Simulation summary

According to DFT-r2SCAN, CaAl2 in P6/mmm, hexagonal has a spectral bandwidth of optical hyperbolicity of 0.26 eV, a CIELAB chroma C*ab of 4, a CIE 1976 lightness (L*) of 81, a CIE a* of 0.00, a b* of 4 and a lowest plasma energy Ep over electric-field directions of 5.04 eV.

At the r2SCAN+rVV10 level, Hg5Te4Se in R3m, rhombohedral shows a spectral bandwidth of optical hyperbolicity of 0.00 eV, a CIELAB chroma C*ab of 7, a CIE 1976 lightness (L*) of 68, a CIE a* of 1, a b* of 7 and a fraction of incident solar radiation absorbed by a flat surface of 65 %.

According to DFT-r2SCAN, Cu2Ge in P-62m, hexagonal has a spectral bandwidth of optical hyperbolicity of 0.00 eV, a CIELAB chroma C*ab of 8, a CIE 1976 lightness (L*) of 88, a CIE a* of -2, a b* of 8 and a lowest plasma energy Ep over electric-field directions of 5.63 eV.

According to DFT-r2SCAN, SrTa4O8 in Pmm2, orthorhombic has a spectral bandwidth of optical hyperbolicity of 0.29 eV, a CIELAB chroma C*ab of 10, a CIE 1976 lightness (L*) of 46, a CIE a* of 0.00, a b* of -10 and a lowest plasma energy Ep over electric-field directions of 1.11 eV.

At the DFT-r2SCAN level, Pt12Ga3Sb in P4/mmm, tetragonal shows a spectral bandwidth of optical hyperbolicity of 0.00 eV, a CIELAB chroma C*ab of 0.0, a CIE 1976 lightness (L*) of 83, a CIE a* of 0.00, a b* of 0.0 and a lowest plasma energy Ep over electric-field directions of 1.44 eV.

At the DFT-r2SCAN level, Al20Si4P15 in Pmma, orthorhombic shows a spectral bandwidth of optical hyperbolicity of 0.31 eV, a CIELAB chroma C*ab of 4, a CIE 1976 lightness (L*) of 62, a CIE a* of -1, a b* of 4 and a lowest plasma energy Ep over electric-field directions of 0.01 eV.

According to DFT-r2SCAN, LiTiO2 in Pmc21 has a spectral bandwidth of optical hyperbolicity of 0.10 eV, a CIELAB chroma C*ab of 62, a CIE 1976 lightness (L*) of 61, a CIE a* of 3, a b* of 62 and a fraction of incident solar radiation absorbed by a flat surface of 68 %.

At the DFT-r2SCAN level, CrB-type niobium monoboride in Cmcm, orthorhombic shows a spectral bandwidth of optical hyperbolicity of 0.00 eV, a CIELAB chroma C*ab of 8, a CIE 1976 lightness (L*) of 77, a CIE a* of 2, a b* of 8 and a lowest plasma energy Ep over electric-field directions of 4.19 eV.

According to DFT-r2SCAN, rhombohedral LaNiO3 has a spectral bandwidth of optical hyperbolicity of 0.00 eV, a CIELAB chroma C*ab of 10, a CIE 1976 lightness (L*) of 57, a CIE a* of 0.00, a b* of 10 and a lowest plasma energy Ep over electric-field directions of 3.00 eV.

At the DFT-r2SCAN level, IrTe2 in P2/m shows a spectral bandwidth of optical hyperbolicity of 0.00 eV, a CIELAB chroma C*ab of 2, a CIE 1976 lightness (L*) of 76, a CIE a* of -2, a b* of 1 and a lowest plasma energy Ep over electric-field directions of 1.43 eV.

According to r2SCAN+rVV10, LaSnS in P4/nmm, tetragonal has a spectral bandwidth of optical hyperbolicity of 0.51 eV, a CIELAB chroma C*ab of 6, a CIE 1976 lightness (L*) of 66, a CIE a* of 5, a b* of 2 and a lowest plasma energy Ep over electric-field directions of 1.49 eV.

According to r2SCAN+rVV10, W2Ga4Ge in P4/mbm, tetragonal has a spectral bandwidth of optical hyperbolicity of 0.00 eV, a CIELAB chroma C*ab of 8, a CIE 1976 lightness (L*) of 79, a CIE a* of 3, a b* of 7 and a lowest plasma energy Ep over electric-field directions of 3.73 eV.

According to DFT-r2SCAN, Y2Te7 in Cmcm, orthorhombic has a spectral bandwidth of optical hyperbolicity of 2.03 eV, a CIELAB chroma C*ab of 23, a CIE 1976 lightness (L*) of 78, a CIE a* of 6, a b* of 22 and a lowest plasma energy Ep over electric-field directions of 0.17 eV.

At the DFT-r2SCAN level, AuInAl in R-3m, rhombohedral shows a spectral bandwidth of optical hyperbolicity of 0.00 eV, a CIELAB chroma C*ab of 17, a CIE 1976 lightness (L*) of 74, a CIE a* of 5, a b* of -16 and a lowest plasma energy Ep over electric-field directions of 7.45 eV.

According to DFT-r2SCAN, Zr2CN in P63/mmc, hexagonal has a spectral bandwidth of optical hyperbolicity of 0.27 eV, a CIELAB chroma C*ab of 4, a CIE 1976 lightness (L*) of 67, a CIE a* of 4, a b* of 0.0 and a lowest plasma energy Ep over electric-field directions of 3.60 eV.

At the DFT-r2SCAN level, TmMgS2 in Fd-3m, cubic shows a spectral bandwidth of optical hyperbolicity of 0.00 eV, a CIELAB chroma C*ab of 6, a CIE 1976 lightness (L*) of 45, a CIE a* of -3, a b* of 5 and a lowest plasma energy Ep over electric-field directions of 3.74 eV.

According to DFT-r2SCAN, LaAl3Si4 in P-4m2, tetragonal has a spectral bandwidth of optical hyperbolicity of 0.00 eV, a CIELAB chroma C*ab of 3, a CIE 1976 lightness (L*) of 86, a CIE a* of 3, a b* of 0.0 and a lowest plasma energy Ep over electric-field directions of 3.73 eV.

According to DFT-r2SCAN, TlIn in I41md, tetragonal has a spectral bandwidth of optical hyperbolicity of 0.00 eV, a CIELAB chroma C*ab of 2, a CIE 1976 lightness (L*) of 93, a CIE a* of -2, a b* of 0.0 and a lowest plasma energy Ep over electric-field directions of 7.37 eV.

According to DFT-r2SCAN, CaLa3Rh8 in R3m, rhombohedral has a spectral bandwidth of optical hyperbolicity of 0.00 eV, a CIELAB chroma C*ab of 8, a CIE 1976 lightness (L*) of 81, a CIE a* of 4, a b* of 7 and a lowest plasma energy Ep over electric-field directions of 3.56 eV.

According to DFT-r2SCAN, La4ON2 in R-3m has a spectral bandwidth of optical hyperbolicity of 0.00 eV, a CIELAB chroma C*ab of 39, a CIE 1976 lightness (L*) of 64, a CIE a* of 17, a b* of 35 and a lowest plasma energy Ep over electric-field directions of 2.79 eV.

According to DFT-r2SCAN, Mg5Hg2Ga in I4/mcm, tetragonal has a spectral bandwidth of optical hyperbolicity of 0.00 eV, a CIELAB chroma C*ab of 1, a CIE 1976 lightness (L*) of 93, a CIE a* of 0.00, a b* of 1 and a lowest plasma energy Ep over electric-field directions of 5.29 eV.

According to r2SCAN+rVV10, Ag2TeS in Cmc21, orthorhombic has a spectral bandwidth of optical hyperbolicity of 0.00 eV, a CIELAB chroma C*ab of 3, a CIE 1976 lightness (L*) of 64, a CIE a* of 1, a b* of -2 and a lowest plasma energy Ep over electric-field directions of 1.45 eV.

According to DFT-r2SCAN, MgRuSn4 in I4/mcm, tetragonal has a spectral bandwidth of optical hyperbolicity of 0.07 eV, a CIELAB chroma C*ab of 3, a CIE 1976 lightness (L*) of 81, a CIE a* of 0.00, a b* of 3 and a lowest plasma energy Ep over electric-field directions of 1.75 eV.

At the DFT-r2SCAN level, Fe2Al3Si in Fd-3m, cubic shows a spectral bandwidth of optical hyperbolicity of 0.00 eV, a CIELAB chroma C*ab of 6, a CIE 1976 lightness (L*) of 74, a CIE a* of 5, a b* of 2 and a lowest plasma energy Ep over electric-field directions of 1.10 eV.

According to DFT-r2SCAN, Mg2TiTaWN5 in P63mc, hexagonal has a spectral bandwidth of optical hyperbolicity of 0.94 eV, a CIELAB chroma C*ab of 14, a CIE 1976 lightness (L*) of 68, a CIE a* of -9, a b* of 10 and a lowest plasma energy Ep over electric-field directions of 0.56 eV.

According to DFT-r2SCAN, 1T-niobium disulfide in P-3m1, trigonal has a spectral bandwidth of optical hyperbolicity of 0.00 eV, a CIELAB chroma C*ab of 20, a CIE 1976 lightness (L*) of 68, a CIE a* of 4, a b* of 20 and a lowest plasma energy Ep over electric-field directions of 2.72 eV.

At the DFT-r2SCAN level, Lu3GeS2 in Immm, orthorhombic shows a spectral bandwidth of optical hyperbolicity of 0.00 eV, a CIELAB chroma C*ab of 2, a CIE 1976 lightness (L*) of 62, a CIE a* of -2, a b* of -1 and a lowest plasma energy Ep over electric-field directions of 4.25 eV.

According to DFT-r2SCAN, LaSnF in P4/nmm, tetragonal has a spectral bandwidth of optical hyperbolicity of 0.75 eV, a CIELAB chroma C*ab of 2, a CIE 1976 lightness (L*) of 69, a CIE a* of 2, a b* of -1 and a lowest plasma energy Ep over electric-field directions of 1.12 eV.

At the DFT-r2SCAN level, La3Al2I4 in P3m1, trigonal shows a spectral bandwidth of optical hyperbolicity of 0.06 eV, a CIELAB chroma C*ab of 7, a CIE 1976 lightness (L*) of 56, a CIE a* of 7, a b* of 3 and a lowest plasma energy Ep over electric-field directions of 0.04 eV.

At the r2SCAN+rVV10 level, hexagonal Ag2O in P-3m1 shows a spectral bandwidth of optical hyperbolicity of 0.00 eV, a CIELAB chroma C*ab of 12, a CIE 1976 lightness (L*) of 63, a CIE a* of 10, a b* of 5 and a lowest plasma energy Ep over electric-field directions of 4.56 eV.

According to DFT-r2SCAN, La8Pt3Te5 in R-3m has a spectral bandwidth of optical hyperbolicity of 0.00 eV, a CIELAB chroma C*ab of 16, a CIE 1976 lightness (L*) of 52, a CIE a* of 0.00, a b* of -16 and a lowest plasma energy Ep over electric-field directions of 1.35 eV.

According to DFT-r2SCAN, LiSc3O3 in Pm-3m has a spectral bandwidth of optical hyperbolicity of 0.00 eV, a CIELAB chroma C*ab of 5, a CIE 1976 lightness (L*) of 64, a CIE a* of 2, a b* of -5 and a lowest plasma energy Ep over electric-field directions of 3.15 eV.